First-principles data

Calculations on gaseous BCl(NEt2)⁺ (singlet, cation of: chloro(diethylamido)boron) with ωB97X-D3(BJ) yield a B-Cl distance of 1.638 Å, a B-N distance of 1.321 Å and a Cl-B-N angle of 180 degrees.
Calculations on Si–N bond cleavage by HF together with H3O⁺ in the silicon nitride cluster model Si(NHSiH3)2(OH)-NHSiH3 in aqueous solution (associative route in 1 M pre-associated etchant with 3 extra explicit solvent waters) with LC-ωPBE-D3(BJ)/SMD//B3LYP-D4 (remark: this method missed its lab check; ωB97M-V's Si-N barriers are far below those from measured etch rates) yield a Gibbs energy barrier at 25 °C (largest rise from the reactants or any minimum reached first) of 32.8 kJ/mol and a log10 of the Eyring rate per bond in s⁻¹ (25 °C, 1 mol/L of preassociated etchant) of 7.1.
With r2SCAN + spin-orbit coupling + Boltzmann transport with a constant mean free path, we obtain for Rb2Zn5Sb4 [Cmcm] (relaxed using the r2SCAN functional, b the shortest axis and c the longest) (remark: the same calculation in r2SCAN missed its lab check; without dispersion, so weakly bound layers or chains may lie too far apart; its Fermi surface is small, so slight doping could change this greatly; it has a gap, or nearly one, in some functional, so may be no metal; so anisotropic that a polycrystal's value can lie far from the mean) an apparent carrier density from the size of the mean Hall coefficient at 295 K of 0.221 ×10²² cm⁻³ and a Hall mobility at 295 K per nm of mean free path of 0.774 cm²/(V s).
With DFT-LDA, we obtain for wurtzite-structure GaN with 8.33% of its cation sites occupied by Lu ((0001) layer biaxially strained by -3%, one Ga44Lu4N48 quasirandom cell, no configurational averaging) (remark: the same calculation in r2SCAN+rVV10 missed its lab check) an optical permittivity perpendicular to c of 5.67 and an optical permittivity along c of 6.05.
Calculations on Sc on Al's site at the antiphase boundary on (112) in RuAl [Pm-3m] (with a shift of 1/2[11-1], after sliding sideways from the ideal structure) with r2SCAN meta-GGA yield a Bader charge of Sc (on the site nearest the fault plane) of 1.42 e, a distance from Sc to its nearest atom (on the site nearest the fault plane) of 2.575 Å, a Bader charge of Sc (far from the fault) of 1.51 e, a distance from Sc to its nearest atom (far from the fault) of 2.649 Å and a relaxation volume (far from the fault) of 6.3 Å³.
With r2SCAN meta-GGA, we obtain for Si on Hf's site next to interstitial N in monoclinic HfO2 [P21/c] (charge +1, C1 symmetry, local vibrational mode: the 3rd highest of 4, mainly a stretch of O-Si) (remark: its lab check passed, but had no case like this) an isotope shift of the harmonic wavenumber (¹⁵N in place of ¹⁴N at the defect's N) of -1.0 cm-1, an isotope shift of the harmonic wavenumber (³⁰Si in place of ²⁸Si at the defect's Si) of -4.8 cm-1 and an isotope shift of the harmonic wavenumber (¹⁸O in place of ¹⁶O at an O 1.64 Å from the defect's Si) of -25.7 cm-1.
With HSE06 on r2SCAN+rVV10 geometries, we obtain for a slab model of the orthorhombic Pca21 Hf0.5Zr0.5O2 (010) surface (free-standing, 6 cation layers) (P along c, Hf and Zr ordered on alternate planes, 2 NH substituted for as many O per 27 Å² on each face) (remark: not checked against measurements; sensitive to the arrangement of H) a magnitude of the difference between its faces' vacuum levels of 0.01 eV and a change in ionisation energy from the bare film (from the bulk band edge, mean of both faces) of -1.57 eV.
With ωB97M-V//ωB97X-D3(BJ), we obtain for the dissociation of gaseous BeBr2⁺ into BeBr and Br⁺ (remark: not checked against measurements) a dissociation energy at 0 K of 5.52 eV.